r²SCAN+rVV10 gives the (110) surface of MnFeNi (space group I4mm) (5.2 Å film) a DOS within ~0.2 eV of EF of 0.649 states/eV per atom, a spin polarization near the Fermi level of -56.35 % and a highest spin moment of any atom of 3.984 Bohr magnetons.
DFT (PBE) gives the (001) surface of NbW2 (space group I4/mmm) (9.7 Å film) a DOS within ~0.2 eV of EF of 1.605 states/eV per atom.
DFT (PBE) predicts that the (100) surface of SnSb (space group I-4m2) (11.9 Å film) has a DOS within ~0.2 eV of EF of 0.471 states/eV per atom.
DFT-LDA gives the (110) surface of rock-salt TiC (12.3 Å film) a DOS within ~0.2 eV of EF of 0.374 states/eV per atom.
DFT (PBE) predicts that AgAl3 (space group C2/m) has a DOS within ~0.2 eV of EF of 0.320 states/eV per atom.
WC predicts that the (11-20) surface of PtTe (space group R-3m) (5.9 Å film) has a DOS within ~0.2 eV of EF of 0.644 states/eV per atom.
DFT (PBE) predicts that the (11-20) surface of Tl2CO (space group P3m1) (5.8 Å film) has a DOS within ~0.2 eV of EF of 0.323 states/eV per atom.
DFT (PBEsol) gives a (110) film of Al (about 10 Å thick) a DOS within ~0.2 eV of EF of 0.514 states/eV per atom.
DFT (PBEsol) predicts that a freestanding sheet of CuSnO2 (space group P4mm) (2 layers) (remark: doubtful) has a DOS within ~0.2 eV of EF of 0.384 states/eV per atom.
rVV10 predicts that In2GaSe4 (space group P3m1) has a DOS within ~0.2 eV of EF of 0.443 states/eV per atom.
DFT (PBE) gives the (101) surface of CuAl2-type Ta2Ni (space group I4/mcm) (5.8 Å film) a DOS within ~0.2 eV of EF of 1.177 states/eV per atom.
r2SCAN meta-GGA gives the (11-20) surface of HfZrNbN3 (space group P3m1) (4.8 Å film) a DOS within ~0.2 eV of EF of 0.454 states/eV per atom.
DFT (PBEsol) predicts that the (110) surface of MnRh (space group Pm-3m) (10.6 Å film) has a DOS within ~0.2 eV of EF of 1.085 states/eV per atom, a spin polarization near the Fermi level of 44.74 % and a highest spin moment of any atom of 3.635 Bohr magnetons.
DFT (PBE) gives the (100) surface of CoPd (space group C2/m) (17.4 Å film) a DOS within ~0.2 eV of EF of 1.224 states/eV per atom, a spin polarization near the Fermi level of -78.71 % and a highest spin moment of any atom of 2.016 Bohr magnetons.
DFT (PBEsol) gives a freestanding sheet of InAl2P3 (space group P3m1) (2 layers) a DOS within ~0.2 eV of EF of 0.473 states/eV per atom.
DFT (PBEsol) gives the (0001) surface of Fe2Mn (space group P-3m1) (6.0 Å film) (remark: not the ground state; doubtful) a DOS within ~0.2 eV of EF of 1.358 states/eV per atom, a spin polarization near the Fermi level of -15.37 % and a highest spin moment of any atom of 1.268 Bohr magnetons.
DFT (PBE) gives a (0001)-oriented film of Sb (about 15 Å thick) a DOS within ~0.2 eV of EF of 0.109 states/eV per atom.
PBE+D3(BJ) predicts that a freestanding sheet of Hf3S2Se2Te2 (space group C2/m) (2 layers) (remark: doubtful) has a DOS within ~0.2 eV of EF of 0.146 states/eV per atom.
PW91 predicts that the (11-20) surface of PtCu (space group P-6m2) (8.2 Å film) has a DOS within ~0.2 eV of EF of 0.789 states/eV per atom.
DFT-LDA predicts that epsilon-FeSi-type NiSi has a DOS within ~0.2 eV of EF of 0.327 states/eV per atom.
DFT (PBEsol) predicts that the (100) surface of V3B4 (space group Immm) (7.4 Å film) has a DOS within ~0.2 eV of EF of 0.439 states/eV per atom.
PBE+D2 gives a (001) film of MgFe2O3 (about 13 Å thick, with Mn for the outermost Fe) a DOS within ~0.2 eV of EF of 0.762 states/eV per atom, a spin polarization near the Fermi level of -31.43 % and a highest spin moment of any atom of 3.800 Bohr magnetons.
DFT (PBE) predicts that the (110) surface of ScVSi4 (space group F222) (8.3 Å film) has a DOS within ~0.2 eV of EF of 0.640 states/eV per atom.
DFT (PBEsol) predicts that CoNiB2 (space group Amm2) has a DOS within ~0.2 eV of EF of 0.513 states/eV per atom and an average vF of 3.380 10⁵ m/s.
r²SCAN+rVV10 gives NbSe2 (space group P63/mmc) a DOS within ~0.2 eV of EF of 0.833 states/eV per atom.
vdW-DF-cx predicts that LiGa3 (space group Pm-3m) has a DOS within ~0.2 eV of EF of 0.339 states/eV per atom and an average vF of 12.57 10⁵ m/s.
DFT-LDA predicts that the (110) surface of HfTi3 (space group P4/mmm) (6.4 Å film) has a DOS within ~0.2 eV of EF of 2.109 states/eV per atom.
optB88-vdW gives a (0001)-oriented film of NbSi2 (about 9 Å thick, with Mo for the outermost Nb) a DOS within ~0.2 eV of EF of 0.652 states/eV per atom.
PW91 predicts that a freestanding sheet of CdI2-type FeCl2 (1 layer) has a DOS within ~0.2 eV of EF of 0.761 states/eV per atom, a spin polarization near the Fermi level of -100 % and a highest spin moment of any atom of 3.531 Bohr magnetons.
WC predicts that the (111) surface of L12 Cu3Au (11.0 Å film) (remark: doubtful) has a DOS within ~0.2 eV of EF of 0.389 states/eV per atom.
DFT-LDA gives a sheet of Sc2SeTe2 (space group R-3m) (3 layers) a DOS within ~0.2 eV of EF of 0.132 states/eV per atom.
DFT (PBEsol) gives the (001) surface of rock-salt AlAs (space group Fm-3m) (7.9 Å film) a DOS within ~0.2 eV of EF of 0.539 states/eV per atom.